{"compound": "RuCl4(a) + SiH3(a) → RuCl3(a) + SiH3Cl(a) on a Ru(0001) surface", "method": "harmonic transition-state theory on optB88-vdW//rev-vdW-DF2", "remark": "the same calculation in rev-vdW-DF2 missed its lab check on barriers; only an estimate, as no saddle converged; a reactant or product has no intact minimum; further bonds break past the saddle", "log₁₀(k_1/s⁻¹), forward step, per site with θ = 1 for each adsorbed reactant, T = 200 °C": -0.6, "log₁₀(k_1/s⁻¹), forward step, per site with θ = 1 for each adsorbed reactant, T = 300 °C": 1.8, "log₁₀(k_1/s⁻¹), forward step, per site with θ = 1 for each adsorbed reactant, T = 400 °C": 3.5}
{"compound": "thermal ALD of RhSi on silicon-terminated RhSi(011) (MnP structure type, b < a < c) with dicarbonyl(cyclopentadienyl)rhodium(I) as the precursor followed by Si2H6 as the co-reactant", "system": "doses: 10 Pa for 2 s then 100 Pa for 10 s, with 5 s purges", "method": "a mean-field microkinetic model on optB88-vdW//rev-vdW-DF2 (worse than guessing on published processes)", "remark": "this model missed its lab check; the model has no sink for the precursor's carbon, so any that stays limits growth; no growth of RhSi, with solid SiC favoured; that may be false, as this functional puts deposition too far uphill", "net Rh deposition per ALD cycle at 200 °C [atoms/nm²]": 0.00, "net Si deposition per ALD cycle at 200 °C [atoms/nm²]": 0.00}
{"compound": "Cu in place of one Co atom 0.2 Å below the Al/Co-terminated CoAl(110) surface", "method": "r2SCAN+rVV10 on rescaled rev-vdW-DF2 geometries", "remark": "the same calculation in rev-vdW-DF2 missed its lab check on pure metals; the slab may have a lower magnetic state", "formation energy of substitutional Cu on the Co site, referenced to solid Cu and ferromagnetic solid Co [eV]": -0.27, "solute segregation energy (zero at the corresponding site 4.1 Å deep, negative where this site is more stable) [eV]": -1.23}
{"compound": "cyclo[CH(SiCl)CHCHCHCH]* ⟶ (Cp)* + SiCl* on NbSi2(10-12) with Si termination", "method": "optB88-vdW//rev-vdW-DF2", "remark": "the same calculation in rev-vdW-DF2 missed its lab check; the barrier may be too low, as DFT didn't follow the whole path", "activation energy from the adsorbed reactant [eV]": 0.49}
{"compound": "diamond cubic Si", "system": "carbon substitutional complexed with an indium substitutional, energetically preferred configuration in each charge state", "method": "DD-r2SCAN", "lowest principal value of the defect elastic dipole, q = -1, Fermi energy at the valence-band maximum (expansion positive) [eV]": -8.6, "middle eigenvalue of the elastic dipole tensor, charge state -1, E_F at the valence band maximum (positive for lattice expansion) [eV]": -8.6, "maximum eigenvalue of the elastic dipole tensor P_ij for q = -1 and E_F = E_VBM (positive = expansive) [eV]": -6.2}
{"compound": "monoclinic HfO2", "space_group": "P21/c", "system": "interstitial C, charge +1, spin 1/2, about C1 symmetry, nucleus: Hf with 7 O at 2.07 to 2.22 Å and 1 C at 2.39 Å, 2.39 Å from the atom with the most spin", "method": "PBEsol on HSE06 geometries", "site spin magnetisation (Voronoi-cell integration) [electrons]": 0.093}
{"compound": "Cu3Al", "space_group": "No. 59", "system": "vacant aluminum site, a < b setting", "method": "PBEsol + transition-state theory with r2SCAN vibrations", "remark": "the same calculation in r2SCAN missed its lab check on diffusion in compounds; its lowest form is Cu vacancy plus Cu on Al's site", "log10 of the defect diffusion coefficient along the c axis in cm²/s at 300 °C": -38.3}
{"compound": "oxidation by aqueous H2O2 of the Si–H bond in SiGe modeled as a SiH(GeH3)F–H cluster", "system": "multistep oxidation in 1 M etchant with 3 extra explicit solvent waters", "method": "LC-ωPBE-D3(BJ)/SMD//B3LYP-D4", "remark": "this method missed its lab check; in ωB97M-V/SMD it lies below a neighboring minimum, so is no barrier from that side", "Gibbs free energy of the first transition state (Si-O bond formation and H transfer) relative to the separated reactants at 25 °C [kJ mol⁻¹]": 31.5}
{"compound": "SiO2 on the polar faces of 4H-SiC (model 4)", "system": "C atom (bonded to 1 C at 1.53 Å and 3 Si at 1.98 to 1.99 Å; 1.6 Å from the defect's centre; 3.2 Å into the 4H-SiC from the interface at the C face (000-1) of 4H-SiC) at a Si vacancy (charge +2; 3.9 Å into the 4H-SiC from the interface at the C face (000-1) of 4H-SiC) in a stack", "method": "PBEsol ΔSCF on HSE06 geometries", "remark": "atoms' shifts narrowly missed their lab check; one small model of the interface; atoms move off their sites", "ΔBE(C 1s) vs. the interior average of defect-free 4H-SiC [eV]": 1.81, "initial-state component of the C 1s binding-energy shift, referenced to the average peak position inside pristine 4H-SiC [eV]": 2.00, "C 1s CLS, final-state part (ref. mean line inside defect-free 4H-SiC) [eV]": -0.19}
{"compound": "the aqueous half-reaction [Mn(NH3)2(H2O)4]³⁺ + e⁻ ⇌ [Mn(NH3)2(H2O)4]²⁺", "method": "PBE0-D3(BJ)/SMD//B3LYP-D4 with no outer waters and a literature proton hydration energy", "remark": "the same calculation in ωB97M-V/SMD missed its lab check; the method's mean absolute error on like measurements is 0.38 V", "standard potential E° vs. SHE [V]": 1.67}
{"compound": "layer of F adatoms on the Si-terminated (110) surface of Mo5Si3", "system": "simulation cell of 1.01 nm² in the surface plane", "method": "harmonic free energies on optB88-vdW//rev-vdW-DF2", "remark": "not checked against measurements; rough, and ignores reactions; a lower bound, as no denser layer was counted", "equilibrium surface coverage at 200 °C under 10 Pa of F2 [per nm²]": 17.9, "equilibrium surface coverage at 300 °C under 10 Pa of F2 [per nm²]": 17.9, "equilibrium surface coverage at 400 °C under 10 Pa of F2 [per nm²]": 17.9}
{"compound": "glassy Ga2O3", "system": "Ga atom (neighbours O at 1.90, 1.93, 1.94, 1.94, 2.05 and 2.16 Å; nearest metal Ga at 2.99 Å; 4.32 Å from the defect) at an O vacancy (charge +1; the missing O was bonded to 3 Ga; nearest metals Ga at 1.9 Å, Ga at 2.3 Å, Ga at 2.9 Å, Ga at 3.2 Å and Ga at 3.5 Å)", "method": "HSE06 on r2SCAN geometries", "remark": "not checked against measurements; a learned potential made the glass; this method's Ga and In couplings were 30 to 70% too small in two measured radicals; the isotropic part lacks core polarization; this form is never the stable one in HSE06", "⁶⁹Ga isotropic HFC constant [MHz]": 23.4, "smallest-magnitude principal value of the ⁶⁹Ga hyperfine tensor [MHz]": 23.0, "principal ⁶⁹Ga HFCC (middle in magnitude) [MHz]": 23.1, "principal ⁶⁹Ga hyperfine coupling constant of largest magnitude [MHz]": 24.2}